Calculated properties

Q: What does WC give for ruthenium at the arsenic position (Ru_As) in AsInS4 in I-4 (1/5 substitution)?
A: The total magnetization of the cell is 1 μB and the maximum spin magnetic moment on a single atom is 0.427 μB.

Task: estimate the r²SCAN result for a neutral F vacancy (2-fold site) in CsCOF3 in P21/c (24-atom cell).
Answer: total magnetization of the cell 1 μB and maximum spin magnetic moment on a single atom 0.222 μB

Q: What does HSE06 give for manganese at the nickel position (Mn_Ni) in MgNNiRh2 in P4/mmm (1/6 substitution)?
A: The total magnetization of the cell is 2.072 μB and the maximum spin magnetic moment on a single atom is 3.355 μB.

Q: What does r2SCAN+rVV10 give for a neutral Pd vacancy in Cs3PdH5 in P4/mbm (36-atom cell)?
A: The total magnetization of the cell is 0.000 μB and the maximum spin magnetic moment on a single atom is 0.000 μB.